Li2NiMo3N6 (P6322, no. 182)
functional: DFT-r2SCAN
remark: the magnetic order is undecided
net magnetic moment μ: 0.1 μ_B/atom

NiSn2O5 (P21/m)
functional: r2SCAN+U+rVV10
net magnetic moment μ: 0.0 μ_B/atom

MgB2C6 (P-31m, no. 162)
functional: DFT-r2SCAN
net magnetic moment μ: 0.0 μ_B/atom

Fe3GaRh2O9 (P63/mcm)
functional: r2SCAN+U
remark: the magnetic order is undecided
net magnetic moment μ: 0.3 μ_B/atom

Na2MgMn2P2F2 (I4/mmm, no. 139)
functional: DFT-r2SCAN
net magnetic moment μ: 0.0 μ_B/atom

PdSi3 (Cmcm, no. 63)
functional: DFT-r2SCAN
net magnetic moment μ: 0.0 μ_B/atom

Mg4Si2O7(OH)2·H2O (Imm2, no. 44)
functional: r2SCAN+rVV10
net magnetic moment μ: 0.0 μ_B/atom

RbAlSiTe4 (I222, no. 23)
functional: DFT-r2SCAN
net magnetic moment μ: 0.0 μ_B/atom

Mg2SiO4 (dimagnesium silicate) (P-3m1, no. 164)
functional: DFT-r2SCAN
net magnetic moment μ: 0.0 μ_B/atom

Cu2Sn3SiN4 (Cm)
functional: r2SCAN+rVV10
net magnetic moment μ: 0.0 μ_B/atom

Pa2GaC2 (I4/mmm)
functional: DFT-r2SCAN
net magnetic moment μ: 0.0 μ_B/atom

Ti4CrC5 (I4/m)
functional: DFT-r2SCAN
net magnetic moment μ: 0.0 μ_B/atom

CsBiMoSe5 (P3)
functional: DFT-r2SCAN
net magnetic moment μ: 0.0 μ_B/atom

Cr2TiNb16VO14 (P4/mmm, no. 123)
functional: DFT-r2SCAN
remark: the magnetic order is undecided
net magnetic moment μ: 0.0 μ_B/atom

Fe5CoPt2 (R-3m)
functional: DFT-r2SCAN
net magnetic moment μ: 2.3 μ_B/atom

MoFe3Al6Si2 (P4/mmm, no. 123)
functional: DFT-r2SCAN
net magnetic moment μ: 0.0 μ_B/atom